a-InGaZnO (In:Ga:Zn = 1:3:6), O atom (bonded to 1 In, 1 Ga and 2 Zn at 1.90 to 2.47 Å), quenched sample no. 4, free of defects by HSE06 on r²SCAN geometries (remark: such values missed their lab check; a learned potential made the glass) → ¹⁷O quadrupole coupling constant (C_Q) 1.70 MHz
a-InGaZnO4 at a low density of 5.24 g/cm³, O atom (bonded to 1 In and 2 Ga at 1.83 to 2.11 Å), quenched sample no. 7, free of defects by r2SCAN (remark: such values missed their lab check; a learned potential made the glass) → ¹⁷O quadrupole coupling constant (C_Q) 4.77 MHz, EFG tensor asymmetry 0.25
a-InGaZnO (In:Ga:Zn = 1:1:2), O atom (bonded to 1 In, 1 Ga and 1 Zn; 2.96 Å from the defect) at an O vacancy holding one H (charge +1; as H on metal; the missing O was bonded to 1 In, 1 Ga and 2 Zn; nearest metals In at 2.0 Å, Zn at 2.3 Å, Zn at 2.4 Å, Ga at 2.7 Å and Zn at 3.5 Å) by LAK on r²SCAN geometries (remark: such values missed their lab check; a learned potential made the glass; includes a lasting rearrangement of the glass) → ¹⁷O quadrupole coupling constant (C_Q) 2.99 MHz
a-InGaZnO (In:Ga:Zn = 5:1:6), O atom (bonded to 1 In, 1 Ga and 1 Zn; 3.85 Å from the defect) at an O vacancy holding two H (charge 0; as two H on metals; the missing O was bonded to 2 In and 1 Ga; nearest metals Ga at 1.8 Å, In at 2.1 Å, Zn at 3.0 Å, In at 3.2 Å and Zn at 3.4 Å) by r2SCAN (remark: such values missed their lab check; a learned potential made the glass; includes a lasting rearrangement of the glass) → ¹⁷O quadrupole coupling constant (C_Q) -4.69 MHz, EFG tensor asymmetry 0.77
a-InGaZnO (In:Ga:Zn = 1:3:2), O atom (bonded to 1 In, 1 Ga and 2 Zn; 3.05 Å from the defect) at an O vacancy (charge +2; the missing O was bonded to 1 In, 1 Ga and 1 Zn; nearest metals Zn at 2.4 Å, In at 2.5 Å, Ga at 2.8 Å, Zn at 3.1 Å and Zn at 3.3 Å) by r2SCAN (remark: such values missed their lab check; a learned potential made the glass) → ¹⁷O quadrupole coupling constant (C_Q) -1.99 MHz, EFG tensor asymmetry 0.81
amorphous In-Ga-Zn oxide (In:Ga:Zn = 2:1:2), O atom (bonded to 3 In and 1 Zn; 3.19 Å from the defect) at an O vacancy holding two H (charge 0; as two H on metals; the missing O was bonded to 1 In, 1 Ga and 2 Zn; nearest metals Zn at 2.0 Å, Zn at 2.0 Å, Ga at 2.5 Å, In at 2.8 Å and Zn at 3.1 Å) by HSE06 on r²SCAN geometries (remark: such values missed their lab check; a learned potential made the glass; includes a lasting rearrangement of the glass; the sign means little, as η is near 1) → ¹⁷O quadrupole coupling constant (C_Q) -3.85 MHz
amorphous In-Zn oxide (In:Zn = 1:3), O atom (bonded to 2 In and 2 Zn; 2.68 Å from the defect) at interstitial H (charge -1; as H on metal; nearest metals Zn at 1.6 Å, Zn at 1.8 Å, In at 2.2 Å, Zn at 2.6 Å and Zn at 3.4 Å) by HSE06 on r²SCAN geometries (remark: such values missed their lab check; a learned potential made the glass; usually not the lowest form at this charge; includes a lasting rearrangement of the glass) → ¹⁷O quadrupole coupling constant (C_Q) 2.77 MHz
a-InGaZnO (In:Ga:Zn = 1:2:1), O atom (bonded to 2 In and 1 Ga; 3.70 Å from the defect) at an O vacancy (charge +2; the missing O was bonded to 2 In and 1 Ga; nearest metals In at 2.4 Å, Ga at 2.6 Å, Ga at 2.8 Å, In at 3.0 Å and Ga at 3.2 Å) by r2SCAN (remark: such values missed their lab check; a learned potential made the glass) → ¹⁷O quadrupole coupling constant (C_Q) 4.19 MHz, EFG tensor asymmetry 0.35
amorphous Ga-Zn oxide (Ga:Zn = 1:5), O atom (bonded to 1 Ga and 3 Zn at 1.93 to 2.13 Å), defect-free, quenched sample 2 by LAK on r²SCAN geometries (remark: such values missed their lab check; a learned potential made the glass) → ¹⁷O quadrupole coupling constant (C_Q) -3.02 MHz
a-InGaZnO (In:Ga:Zn = 2:1:1), O atom (bonded to 1 In and 2 Zn; 3.80 Å from the defect) at interstitial H (charge -1; as a hydroxyl; nearest metals In at 2.7 Å, In at 2.8 Å, In at 2.9 Å, Ga at 2.9 Å and Ga at 2.9 Å) by r2SCAN (remark: such values missed their lab check; a learned potential made the glass; metals trap two of the electrons, and in HSE06 such forms are almost never as stable as charge +1; includes a lasting rearrangement of the glass; the sign means little, as η is near 1) → ¹⁷O quadrupole coupling constant (C_Q) -3.91 MHz, EFG tensor asymmetry 0.92
amorphous form of In2O3, O atom (of a hydroxyl; neighbours In at 2.16 Å (which has 5 O), In at 2.43 Å (6 O), In at 2.44 Å (6 O); H at 0.978 Å; 0.98 Å from the defect) at interstitial H (charge -1; as a hydroxyl; nearest metals In at 2.7 Å, In at 2.7 Å, In at 2.8 Å, In at 3.0 Å and In at 3.1 Å) by LAK on r²SCAN geometries (remark: such values missed their lab check; a learned potential made the glass; it may ionize in a larger cell; metals trap two of the electrons, and in HSE06 such forms are almost never as stable as charge +1) → ¹⁷O quadrupole coupling constant (C_Q) -6.40 MHz, EFG tensor asymmetry 0.50
a-InGaZnO (In:Ga:Zn = 3:1:2), O atom (bonded to 1 In and 2 Ga at 1.82 to 2.20 Å), quenched sample no. 7, free of defects by LAK on r²SCAN geometries (remark: such values missed their lab check; a learned potential made the glass) → ¹⁷O quadrupole coupling constant (C_Q) 4.52 MHz
a-InGaZnO (In:Ga:Zn = 4:2:3), O atom (bonded to 2 In and 1 Ga at 1.91 to 2.19 Å), quenched sample no. 6, free of defects by HSE06 on r²SCAN geometries (remark: such values missed their lab check; a learned potential made the glass) → ¹⁷O quadrupole coupling constant (C_Q) 5.17 MHz